Calculated properties

When As substituting for N in Ba₄N₂FBr (space group R-3m, No. 166) (1 in 8) is calculated with GW (G0W0 from r2SCAN), the calculated largest eigenvalue gap in the neighborhood of the Fermi level is 1.687 eV and the calculated HOMO-LUMO gap is 1.687 eV.
We ran r²SCAN on the (11-20) facet of CsCaInBr₆ (space group P312, No. 149) (3.6 Å film) and found that its ionisation energy is 6.6 eV.
We ran HSEsol on the (010) facet of ordered Sb₂Se₁.₅Te₁.₅ (space group Immm, No. 71) (9.1 Å film) and found that its calculated energy band gap is 0.0 eV. In the lab, bulk Sb2Se1.5Te1.5 (alloy) shows an optical gap of 0.09 eV (optical properties).
When the neutral P self-interstitial in ordered In₀.₃₇₅Ga₀.₂₅Al₀.₃₇₅P (space group Pm, No. 6) (32-atom cell, from the pure elements) is calculated with r²SCAN, the E_form is 3.1 eV.
When Mo2HfTaC2N2 (space group C2/m) is calculated with HSE06 (remark: doubtful: it includes the strain energy of another functional's geometry), the formation energy per atom is -0.6 eV per atom.
We ran r²SCAN on a neutral Sr interstitial in Sr4Zn2AlSi5 (space group P-6m2) (36-atom cell) and found that its maximum displacement of a host atom from its unrelaxed position is 0.713 Å.
We ran BLYP on the (10-10) facet of HfCoAl (space group P-62m, No. 189) (17.7 Å film) (remark: doubtful: it includes the strain energy of another functional's geometry) and found that its surface energy γ is 1.7 J/m^2.
When a neutral Ru vacancy (6-fold site) in Ta6Ru7 (space group R-3m) (52-atom cell, Ta-rich) is calculated with r²SCAN, the E_form is 1.6 eV.
When a neutral vacant Sr site in Sr₂Au₆Ge₃ (space group P31m, No. 157) (33-atom cell) is calculated with r2SCAN+SOC, the DOS within ~0.4 eV of EF is 0.389 states/eV per atom.
We ran r2SCAN+rVV10 on AgCoF4 (space group Cmmm) (remark: not the ground state) and found that its magnetic moment per atom is 0.7 μB per atom.
We ran EAM (force field) on Co3Cu (space group Pmmn) and found that its elastic Debye temperature θD is 404.2 K.
We ran PBEsol on a neutral Bi-on-Pt antisite defect in PtBiSb (space group P2₁3, No. 198) (24-atom cell) and found that its DOS within ~0.4 eV of EF is 0.400 states/eV per atom.
When NaOsOCl₄ (space group C2/m, No. 12) is calculated with rev-vdW-DF2, the average interlayer distance d is 5.782 Å.
When Sc₄HfCu₅ (space group P4/mmm, No. 123) is calculated with HSE06, the DOS within ~0.2 eV of EF is 0.648 states/eV per atom.
When Fe₆Si (space group R-3m, No. 166) is calculated with PBEsol, the total spin magnetic moment of the cell is 46.54 μ_B and the largest on-site spin moment is 2.303 μ_B.
We ran r2SCAN+SOC on the (11-20) facet of Ta₄GaGeC₂ (space group P-6m2, No. 187) (6.3 Å film) and found that its DOS within ~0.2 eV of EF is 0.459 states/eV per atom.